First-principles data

Q: What does PET-OMat-S (machine-learned potential) give for Mg4Zn4S7Se (#156)?
A: The c44 is 18.36 GPa, the Poisson's ratio from the Hill-averaged bulk and shear moduli is 0.328, the isotropic aggregate VP is 5.362 km s⁻¹, the isotropic aggregate VS is 2.713 km s⁻¹ and the Debye temperature derived from elastic moduli is 322.8 K.

Q: What does DFT (PBEsol) give for TaHfVN3 (#174)?
A: The atomic volume is 10.8 Å³ per atom.

Task: estimate the hybrid DFT (HSE06) result for BaRh3Ge2 (#191) (remark: doubtful: it includes the strain energy of another functional's geometry).
Answer: ΔEf -0.86 eV/atom

Q: What does DFT (r2SCAN) give for CsAg2RhF6 (#148) (uniaxial ε_[11-20] = +1.6%, ε⊥ = 0)?
A: The lowest optical-branch frequency at the BZ center (negative for an imaginary mode) is 39.07 cm-1, the average high-frequency dielectric constant is 2.881 and the isotropically averaged refractive index n(λ → ∞) is 1.697.

Q: What does DFT (r2SCAN) give for Ni3In2Te2 (#166)?
A: The ΔEf is -0.14 eV/atom.

Task: estimate the optB86b-vdW result for B5NAs4 (Imm2).
Answer: hole eff. mass (directional harmonic avg.) 0.242 m_e

Task: estimate the r2SCAN+D3(BJ) result for rhombohedral KNbO3 (under biaxial strain of +2% in the (11-20) plane, other dimensions fixed).
Answer: strain energy per atom 9.113 meV per atom and average in-plane stress (tensile positive) 5.277 GPa

Task: estimate the hybrid DFT (HSE06) result for MgSnSe2 (P3m1).
Answer: calculated direct band gap 1.852 eV